First-principles data

r2SCAN meta-GGA gives CaRh (space group Cmcm, no. 63) (remark: the magnetic order is undecided) a magnetic moment of 0.1 Bohr magnetons per atom. r²SCAN+rVV10 predicts that the (001) surface of Ga2Se5 (space group C2/m) has a surface energy σ of 0.2 J m-2. r2SCAN meta-GGA gives the (001) facet of Pr2Ni (space group C2/m, no. 12) (nonmagnetic calculation) a work function φ of 2.8 eV. Boltzmann equation in the hybrid HSE06 predicts that B20 RuGe (space group P213) has a relative coherence contribution to the lattice thermal conductivity at room temperature (BTE, HSE06) of 1.30 %, a lattice thermal conductivity anisotropy ratio κ_max/κ_min at room temperature (BTE, HSE06) of 1.00, a phonon thermal conductivity κph in the direction where it is lowest, from the Boltzmann equation with HSE06 at room temperature of 11.69 W/(m·K), a mode-averaged relative phonon linewidth ⟨Γ/ω⟩ (HSE06 + BTE, 300 K) of 0.53 % and a directionally averaged HSE06 κL at room temperature of 11.7 W/(m·K).